Simulation summary

1. Li2PdI6 [P-31m]: r²SCAN+rVV10 volumetric mass density 5.33 g/cm^3, formation energy ΔEcp relative to the most competing phases 138 meV per atom, cohesive energy 2.39 eV per atom
2. Y3AuO6 [P-1], no spin: DFT (r2SCAN) volumetric mass density 6.86 g/cm^3, cohesive energy 6.29 eV per atom
3. KThF5 [P212121]: DFT (r2SCAN) volumetric mass density 5.95 g/cm^3, formation energy ΔEcp relative to the most competing phases 82 meV per atom, cohesive energy 5.63 eV per atom
4. ScPtSi [Pnma]: DFT (r2SCAN) volumetric mass density 8.96 g/cm^3, formation energy ΔEcp relative to the most competing phases -56 meV per atom, cohesive energy 6.06 eV per atom, electronic DOS g(EF) 0.37 per eV per atom
5. La2O2(CO3) [C2]: r²SCAN+rVV10 volumetric mass density 5.44 g/cm^3, cohesive energy 6.85 eV per atom
6. BeIn2S4 [I-4]: DFT (r2SCAN) volumetric mass density 3.90 g/cm^3, formation energy ΔEcp relative to the most competing phases 36 meV per atom, cohesive energy 3.78 eV per atom
7. CuHgInI6 [C2]: r²SCAN+rVV10 volumetric mass density 4.84 g/cm^3, formation energy ΔEcp relative to the most competing phases 35 meV per atom, cohesive energy 2.20 eV per atom
8. Li2HfAs2 [P-3m1]: DFT (r2SCAN) volumetric mass density 6.20 g/cm^3, cohesive energy 4.04 eV per atom, electronic DOS g(EF) 0.04 per eV per atom
9. SnIrS [P21/c]: DFT-PBEsol volumetric mass density 10.24 g/cm^3
10. Ca3Co3Fe2O12 [I41/acd]: r²SCAN+U volumetric mass density 4.39 g/cm^3, formation energy ΔEcp relative to the most competing phases 80 meV per atom
11. Cu2Sb2Si2O11 [C2/m]: r²SCAN+D4 volumetric mass density 3.94 g/cm^3, formation energy ΔEcp relative to the most competing phases 123 meV per atom
12. Cu2PdBr4 [C2/m]: r²SCAN+rVV10 volumetric mass density 5.50 g/cm^3, cohesive energy 3.00 eV per atom
13. HgCoGeS4 [I-42m]: DFT (r2SCAN) volumetric mass density 4.89 g/cm^3, cohesive energy 3.34 eV per atom
14. Cs2VO3 [Cmcm]: r²SCAN+U+rVV10 volumetric mass density 5.33 g/cm^3
15. Ca2AcP2 [I4/mmm]: DFT (r2SCAN) volumetric mass density 4.40 g/cm^3, formation energy ΔEcp relative to the most competing phases 50 meV per atom, cohesive energy 4.22 eV per atom, electronic DOS g(EF) 0.22 per eV per atom
16. CsCaGeSe3 [Cm]: DFT-PBE volumetric mass density 3.93 g/cm^3, formation energy ΔEcp relative to the most competing phases 11 meV per atom, cohesive energy 3.53 eV per atom
17. Li2BaF4 [I422]: DFT (r2SCAN) volumetric mass density 3.78 g/cm^3, formation energy ΔEcp relative to the most competing phases 118 meV per atom, cohesive energy 4.74 eV per atom
18. MnPdGe [P-62m]: DFT-PBE volumetric mass density 8.53 g/cm^3, formation energy ΔEcp relative to the most competing phases 51 meV per atom, cohesive energy 4.05 eV per atom, electronic DOS g(EF) 0.35 per eV per atom
19. Ba7Au5P6 [P3m1], no spin: DFT-PBE volumetric mass density 6.60 g/cm^3, cohesive energy 3.63 eV per atom, electronic DOS g(EF) 0.21 per eV per atom
20. Cr2TiS4 [Cm]: DFT (r2SCAN) volumetric mass density 3.91 g/cm^3, formation energy ΔEcp relative to the most competing phases 19 meV per atom, cohesive energy 4.57 eV per atom, electronic DOS g(EF) 0.23 per eV per atom
21. Pd4BiSb12 [P21]: DFT (r2SCAN) volumetric mass density 7.82 g/cm^3, formation energy ΔEcp relative to the most competing phases 49 meV per atom, cohesive energy 3.09 eV per atom, electronic DOS g(EF) 0.30 per eV per atom
22. GdRh5H3 [P31m]: DFT (r2SCAN) volumetric mass density 10.18 g/cm^3, cohesive energy 4.51 eV per atom, electronic DOS g(EF) 0.55 per eV per atom
23. ScFe [Pm-3m]: DFT-PBE volumetric mass density 5.39 g/cm^3, formation energy ΔEcp relative to the most competing phases 191 meV per atom, cohesive energy 4.53 eV per atom, electronic DOS g(EF) 1.75 per eV per atom
24. Na2MgC4 [C2/m]: DFT (r2SCAN) volumetric mass density 1.48 g/cm^3, cohesive energy 4.73 eV per atom
25. Ca2Y2P3 [R-3m]: r²SCAN+rVV10 volumetric mass density 3.03 g/cm^3, formation energy ΔEcp relative to the most competing phases 71 meV per atom, cohesive energy 4.89 eV per atom, electronic DOS g(EF) 0.19 per eV per atom
26. NiFeO2(OH)2 [P1]: r²SCAN+rVV10 volumetric mass density 4.32 g/cm^3, formation energy ΔEcp relative to the most competing phases 64 meV per atom, cohesive energy 4.48 eV per atom
27. LuRh3C [Pm-3m]: DFT (r2SCAN) volumetric mass density 11.78 g/cm^3, cohesive energy 6.24 eV per atom, electronic DOS g(EF) 0.08 per eV per atom
28. Li2SrSiO4 [P3121]: DFT (r2SCAN) volumetric mass density 3.56 g/cm^3, formation energy ΔEcp relative to the most competing phases -20 meV per atom, cohesive energy 5.52 eV per atom
29. MnCoRhGe [F-43m]: DFT-PBE volumetric mass density 9.23 g/cm^3, formation energy ΔEcp relative to the most competing phases 27 meV per atom, cohesive energy 4.89 eV per atom, electronic DOS g(EF) 0.28 per eV per atom
30. CsClO4 [F-43m]: DFT (r2SCAN) volumetric mass density 2.69 g/cm^3, formation energy ΔEcp relative to the most competing phases 90 meV per atom, cohesive energy 2.90 eV per atom; vs measured: CsClO4 (Pnma): density = 3.317 g/cm³ (277 K)
31. GdNiSi [Pnma]: DFT-PBE volumetric mass density 7.73 g/cm^3, formation energy ΔEcp relative to the most competing phases 10 meV per atom, cohesive energy 5.11 eV per atom, electronic DOS g(EF) 0.73 per eV per atom
32. NiPdAs [P-62m]: DFT (r2SCAN) volumetric mass density 9.64 g/cm^3, cohesive energy 4.18 eV per atom, electronic DOS g(EF) 0.62 per eV per atom; vs measured: NiPdAs (majakite): density = 10.42 g/cm³ (X-ray density)